Calculated properties

At the HSE06 hybrid DFT level, Cd on the Ga site paired with Sc on the Ga site in hexagonal GaN (charge 0, spin 1/2, about Cs symmetry, nucleus: Ga with 4 N at 1.89 to 1.96 Å, 3.92 Å from the atom with the most spin, mean of 2 alike) shows a ⁶⁹Ga quadrupole coupling constant of -8.53 MHz, a quadrupole asymmetry parameter of 0.68, a ∫(ρ↑ − ρ↓) dV over the atom's Voronoi cell of -0.001 electrons, a l = 0 projected spin population in the atom's PAW sphere of -0.001 electrons, a p-orbital spin population in the atom's PAW sphere of -0.001 electrons and a Nd↑ − Nd↓ in the atom's PAW sphere of 0.001 electrons.

According to r2SCAN on HSE06 geometries, Ga on Al's site next to La on Al's site in alpha-Al2O3 (R-3c) (charge +1, spin 1/2, about C1 symmetry, nucleus: Ga with 5 O at 1.82 to 2.12 Å, part of the defect, 2.36 Å from the atom with the most spin) has a ⁶⁹Ga quadrupole coupling constant of 27.0 MHz and a ∫(ρ↑ − ρ↓) dV over the atom's Voronoi cell of -0.005 electrons.

According to PBEsol on HSE06 geometries, Ca on the Ga site paired with In on the Ga site in β-Ga2O3 (C2/m) (charge 0, spin 1/2, on the Ga site with 6 O at a mean 2.00 Å and the Ga site with 6 O at a mean 2.00 Å, about C1 symmetry, nucleus: Ga with 6 O at 1.93 to 2.06 Å, 2.06 Å from the atom with the most spin) has a ⁶⁹Ga quadrupole coupling constant of 11.5 MHz and a ∫(ρ↑ − ρ↓) dV over the atom's Voronoi cell of -0.004 electrons.